Simulation summary

compound	space group	functional	D<sub>calc</sub> [g cm⁻³]	formation energy ΔE<sub>cp</sub> relative to the most competing phases [meV per atom]	cohesion energy [eV/atom]	total DOS at the Fermi energy [per eV per atom]
Pd<sub>2</sub>HgIn	Fm-3m, No. 225	r²SCAN	12.59	41	3.16	0.35